r2SCAN+rVV10 run on perovskite cell of 4 SrTiO3 units with 1 of its titanium atoms replaced by zirconium, (001) film at +2% biaxial strain, space group P1 (remark: not checked against measurements; for one orientation of the dopants) finished: normalized projection of the VBM onto O atoms = 0.97, titanium character of the conduction-band-edge states = 0.83, zirconium character of the conduction-band-edge states = 0.08, oxygen character of the conduction-band-edge states = 0.06
r2SCAN+rVV10 run on perovskite polymorph of CaHfO3, (111) film at 0% biaxial strain, space group P21/c (remark: not checked against measurements) finished: normalized projection of the VBM onto O atoms = 0.94, normalized projection of the VBM onto Hf atoms = 0.05, hafnium character of the conduction-band-edge states = 0.84, calcium character of the conduction-band-edge states = 0.09, oxygen character of the conduction-band-edge states = 0.07
r2SCAN+rVV10 run on rutile TiO2 with 2 Ti replaced by Sc and 1 oxygen vacancy in a supercell of 8 formula units, lowest arrangement found, (001) film at -2% biaxial strain, space group Imm2 (remark: not checked against measurements) finished: normalized projection of the VBM onto O atoms = 0.99, titanium character of the conduction-band-edge states = 0.90, oxygen character of the conduction-band-edge states = 0.08
r2SCAN+rVV10 run on rutile TiO2 with 2 Ti replaced by Y and 1 oxygen vacancy in a supercell of 8 formula units, lowest arrangement found, (001) film at 0% biaxial strain, space group Imm2 (remark: not checked against measurements) finished: normalized projection of the VBM onto O atoms = 0.99, titanium character of the conduction-band-edge states = 0.93, oxygen character of the conduction-band-edge states = 0.06
r2SCAN+rVV10 run on perovskite SrTiO3 with 1 Ge for Ti in 4 formula units, stress-free, space group P4/m (remark: not checked against measurements) finished: normalized projection of the VBM onto O atoms = 0.99, titanium character of the conduction-band-edge states = 0.96
r2SCAN+rVV10 run on rutile TiO2 with 1 Sn for Ti in 8 formula units, (110) film clamped to the lattice of SnO2, space group Cm (remark: not checked against measurements) finished: normalized projection of the VBM onto O atoms = 0.99, titanium character of the conduction-band-edge states = 0.87, oxygen character of the conduction-band-edge states = 0.08, tin character of the conduction-band-edge states = 0.05
r2SCAN+rVV10 run on perovskite cell of 8 SrHfO3 units with 1 of its strontium atoms replaced by magnesium, stress-free, space group Pm (remark: not checked against measurements) finished: normalized projection of the VBM onto O atoms = 0.95, hafnium character of the conduction-band-edge states = 0.82, strontium character of the conduction-band-edge states = 0.12, oxygen character of the conduction-band-edge states = 0.06
r2SCAN+rVV10 run on perovskite polymorph of BaZrO3, (001) film at +3% biaxial strain, space group Ima2 (remark: not checked against measurements; its symmetry isn't settled) finished: normalized projection of the VBM onto O atoms = 0.99, zirconium character of the conduction-band-edge states = 0.89, barium character of the conduction-band-edge states = 0.07